C₂H₅ on Cp-precovered Mo(110) (2.3 Cp/nm²), 1.75 nm² cell / r2SCAN+rVV10//rev-vdW-DF2 (remark: the same calculation in rev-vdW-DF2 missed its lab check on clean surfaces; the clean surface's cell may differ in width) / adsorption energy difference from the bare surface (positive if weaker) 0.14 eV